First-principles data

[ωB97X-D3(BJ)] gaseous BCl2(NSi2H6)⁻, doublet, anion of: dichloro(disilylamino)borane (remark: the ion is at best metastable): zero point energy (ZPE) = 1.703 eV
[ωB97X-D3(BJ)] gaseous GaBr3, name: gallium tribromide: zero point energy (ZPE) = 0.078 eV
[ωB97X-D3(BJ)] gaseous Rh(O)H2, name: dihydridooxorhodium: zero point energy (ZPE) = 0.441 eV
[ωB97X-D3(BJ)] gaseous AlF3(py)⁻, doublet, anion of: trifluoro(pyridine)aluminium: zero point energy (ZPE) = 2.604 eV